HSE06 gives a tantalum substitutional on silicon in 4H-SiC (4H polytype, charge 0, spin 1/2, on the quasi-cubic site of Si, about C1 symmetry, nucleus: Si with 4 C at 1.87 to 1.91 Å, 2.99 Å from the atom with the most spin) (remark: not fully relaxed; rough, as it's sensitive to the k-mesh; the isotropic part lacks core polarization) a smallest-magnitude principal value of the ²⁹Si hyperfine tensor of -29.0 MHz, an intermediate-magnitude principal value of the ²⁹Si hyperfine tensor of -29.8 MHz and a ²⁹Si principal hyperfine coupling constant of largest magnitude of -32.2 MHz. HSE06 predicts that a substitutional sulfur atom paired with a substitutional gold atom in Si-I (charge 0, spin 1/2, about Cs symmetry, nucleus: Si with 4 Si at 2.32 to 2.36 Å, 3.83 Å from the atom with the most spin, mean of 2 alike) (remark: the isotropic part lacks core polarization) has a smallest-magnitude principal value of the ²⁹Si hyperfine tensor of -17.0 MHz, an intermediate-magnitude principal value of the ²⁹Si hyperfine tensor of -17.2 MHz and a ²⁹Si principal hyperfine coupling constant of largest magnitude of -24.5 MHz. HSE06 predicts that Al on Si's site next to Zr on Si's site in α-quartz SiO2 [P3221] (charge 0, spin 1/2, about C1 symmetry, nucleus: Si with 4 O at 1.60 to 1.62 Å, 3.46 Å from the atom with the most spin) (remark: HSE06, which gave the structure, may spread the hole too far; the isotropic part lacks core polarization) has a smallest-magnitude principal value of the ²⁹Si hyperfine tensor of 10.2 MHz, an intermediate-magnitude principal value of the ²⁹Si hyperfine tensor of 12.3 MHz and a ²⁹Si principal hyperfine coupling constant of largest magnitude of 12.7 MHz. HSE06 gives a silicon-on-hafnium antisite paired with a fluorine substitutional on oxygen in hafnon (HfSiO4) (charge +2, spin 1/2, about C1 symmetry, nucleus: Si with 4 O at 1.57 to 1.67 Å, 1.67 Å from the atom with the most spin) (remark: the isotropic part lacks core polarization) a smallest-magnitude principal value of the ²⁹Si hyperfine tensor of 26.9 MHz, an intermediate-magnitude principal value of the ²⁹Si hyperfine tensor of 28.7 MHz and a ²⁹Si principal hyperfine coupling constant of largest magnitude of 29.6 MHz.